{"compound": "Ti3Mn4GaH", "space_group": "P4/mmm", "system": "double counting: fixed, bands: r2scan, kelvin: 600", "method": "r2SCAN+DMFT at 600 K with a fixed double counting", "magnetic ions' share of the states at the poorer edge of the gap by DMFT, taken as 0 if there is no gap or a wide band sets it [%]": 0.00}
{"compound": "ZrOSe", "space_group": "R-3m", "method": "r2SCAN+rVV10", "bulk modulus [GPa]": 52}
{"compound": "BaAg2Te2O8", "space_group": "C2", "system": "(010) surface", "method": "r²SCAN", "remark": "perhaps lowered by a distortion", "surface energy [J/m2]": 0.54}
{"compound": "Ni3NbO6", "space_group": "C2/c", "method": "r2SCAN+U", "density [g/cm³]": 5.79, "energy above competing phases [meV/atom]": 33}
{"compound": "HgNi2O3", "space_group": "R-3m", "system": "start: HSE06", "method": "spin-polarised G0W0@HSE06", "margin from the conduction edge up to the lowest empty d level by G0W0 from HSE06 [eV]": 3.37}
{"compound": "MgCoNi", "space_group": "Imma", "system": "double counting: fixed, bands: r2scan, kelvin: 600", "method": "r2SCAN+DMFT at 600 K with a fixed double counting", "magnetic ions' share of the states at the poorer edge of the gap by DMFT, taken as 0 if there is no gap or a wide band sets it [%]": 0.00}
{"compound": "NdCuMnTe3", "space_group": "Cmcm", "method": "HSE", "remark": "4f levels left out", "computed band gap [eV]": 0.93}
{"compound": "Ni2Pd3B", "space_group": "P4332", "method": "r²SCAN", "remark": "the magnetic order is undecided", "largest atomic moment [μB]": 0.96, "magnetisation [T]": 0.29, "size of the spin polarisation at Fermi level [%]": 46}
{"compound": "In2NbO5", "space_group": "Pnma", "method": "r²SCAN", "volume [Å³/atom]": 12.8}
{"compound": "GaSnO3", "space_group": "R-3", "method": "r²SCAN", "computed band gap [eV]": 1.21}
{"compound": "Ga3P4", "space_group": "Cm", "method": "r2SCAN+rVV10", "energy of formation [eV/atom]": -0.41}
{"compound": "Zn2SnSb2", "space_group": "Cmcm", "method": "r2SCAN+rVV10", "net moment [μB/atom]": 0.00}
{"compound": "WNi3P4", "space_group": "P-6m2", "method": "PET-MAD, harmonic, on a structure that the potential relaxed and DFT didn't", "lowest optical phonon at Γ (negative if imaginary) by a learned potential [cm⁻¹]": 45, "highest phonon at Γ without the LO shift by a learned potential [cm⁻¹]": 361, "lowest phonon among the waves that double the cell (negative if imaginary) by a learned potential [cm⁻¹]": 24, "most imaginary phonon (negative, or 0 if there is none) by a learned potential [cm⁻¹]": 0, "top of the phonon spectrum by a learned potential [cm⁻¹]": 415, "mean phonon frequency by a learned potential [cm⁻¹]": 241}
{"compound": "Mg2VO3", "space_group": "Ibam", "method": "r2SCAN+U", "energy of formation [eV/atom]": -2.73}
{"compound": "RbTiTe2", "space_group": "C2/m", "method": "PBEsol+DMFT at 600 K with a fixed double counting, paramagnetic", "paramagnet's gap by DMFT [eV]": 0.0, "largest instantaneous local moment along one axis by DMFT [μB]": 1.69, "paramagnet's largest lasting local moment along one axis by DMFT [μB]": 0.80}
{"compound": "NbFe2", "space_group": "P6222", "system": "double counting: fixed, bands: r2scan, kelvin: 600", "method": "r2SCAN+DMFT at 600 K with a fixed double counting", "magnetic ions' share of the states at the poorer edge of the gap by DMFT, taken as 0 if there is no gap or a wide band sets it [%]": 0.00}
{"compound": "CsMn4NCl6", "space_group": "F-43m", "method": "r2SCAN+U+rVV10", "shear modulus [GPa]": 12, "Young's modulus [GPa]": 32}
{"compound": "Co2NiPt", "space_group": "Cmcm", "method": "r²SCAN", "energy of formation [eV/atom]": -0.12}
{"compound": "Cu2ZnO4", "space_group": "P2/c", "method": "HSE", "computed band gap [eV]": 1.65}
{"compound": "jarandolite (CaB3O4(OH)3)", "method": "r2SCAN0", "computed least direct gap [eV]": 8.85, "density [g/cm³]": 2.60, "energy above competing phases [meV/atom]": -4}
{"compound": "BiSb2S5", "space_group": "Ama2", "method": "r2SCAN+rVV10", "energy of formation [eV/atom]": -0.33}
{"compound": "NiCoSnO5", "space_group": "Pna21", "method": "r2SCAN+U+rVV10", "density [g/cm³]": 6.50}
{"compound": "cristobalite-type boron arsenate", "space_group": "I-4", "system": "(100) slab", "method": "r2SCAN+rVV10", "ionization energy [eV]": 9.04}
{"compound": "Th5Be3Si3", "space_group": "Amm2", "method": "r²SCAN", "volume [Å³/atom]": 21.9}